Computed values

## RbCrCl3 in C2/c
r2SCAN+rVV10 results
cell volume per atom: 26 A^3/atom

## CuZn2GaSe4 in I-4
r2SCANh results
formation enthalpy: -0.8 eV/atom

## Os3As4Te2 in Pnnm
r2SCAN+rVV10 results
remark: the crystal is unstable
exothermicity of the O2 uptake reaction: 4.26 eV per molecule

## Fe3AlO6 in R3
hybrid DFT (HSE06) results
theoretical direct band gap: 3.47 eV

## KAlS2 in Pna2_1
HSEsol results
theoretical direct band gap: 4.77 eV
calculated density: 2.17 g/cm3
E_hull (compound itself excluded from the hull): 66 meV/atom

## indium oxide chloride (InOCl) in Pmmn
vdW-DF3-opt2 results
formation enthalpy: -1.5 eV/atom

## lithium metaphosphate (LiPO3) in C222_1
r2SCAN0 results
theoretical direct band gap: 9.19 eV
calculated density: 2.43 g/cm3
E_hull (compound itself excluded from the hull): 35 meV/atom
lab value: LiPO3 (phase not stated): density = 2.461 g/cm³

## Ga2Zr3N4 in R-3m
DFT (PBE) results
formation enthalpy: -1.0 eV/atom

## Ta2MnB2 in P4/mbm
DFT (r2SCAN) results
magnetization M: 0.0 μB per atom

## GdYAl2O6 in P2_1/m
DFT (r2SCAN) results
cell volume per atom: 10 A^3/atom

## Sr7Mn2O11 in I4/mmm
r2SCAN+U results
theoretical VBM–CBM gap: 1.2 eV

## Cs2Zn3Se4 in Ibam
DFT (r2SCAN) results
calculated density: 4.97 g/cm3
E_hull (compound itself excluded from the hull): -36 meV/atom
cohesion energy: 2.87 eV/atom

## Bi2OCl2F2 in C2/m, (001) facet
r2SCAN+rVV10 results
surface energy γ: 0.2 J/m²

## barium monofluoride (BaF) in Fm-3m
DFT (PBE) results
calculated density: 5.46 g/cm3
cohesion energy: 4.03 eV/atom
DOS at the Fermi level: 0.64 per eV per atom

## K4NaTe3 in I4/m
r2SCAN+rVV10 results
calculated density: 3.37 g/cm3
E_hull (compound itself excluded from the hull): -17 meV/atom
cohesion energy: 2.73 eV/atom

## MgPt2O4 in I4_1/a, without spin polarization
DFT (r2SCAN) results
cell volume per atom: 11 A^3/atom

## double perovskite strontium copper tungstate
DFT (r2SCAN) results
calculated density: 6.94 g/cm3

## Tl4SnSe2S2 in P-1
DFT (r2SCAN) results
theoretical VBM–CBM gap: 1.6 eV

## MnO(OH) in Cm
DFT (r2SCAN) results
magnetization M: 0.0 μB per atom

## Ti4Fe5Co7 in P-43m
DFT (r2SCAN) results
calculated density: 7.43 g/cm3
E_hull (compound itself excluded from the hull): 10 meV/atom
cohesion energy: 4.99 eV/atom
DOS at the Fermi level: 0.40 per eV per atom

## Rb5Tl2In2I9 in P-6m2
DFT (r2SCAN) results
cell volume per atom: 47 A^3/atom

## Mg5PbBi2 in P-3m1, compare: mixture
RPBE against the same mixture results
RPBE energy relative to the mixture of competing phases: 24 meV/atom

## Pr5Si3O12N in P6_3/m
DFT (r2SCAN) results
calculated density: 5.70 g/cm3
E_hull (compound itself excluded from the hull): 47 meV/atom

## KTiH5 in P4/n
DFT (PBE) results
magnetization M: 0.0 μB per atom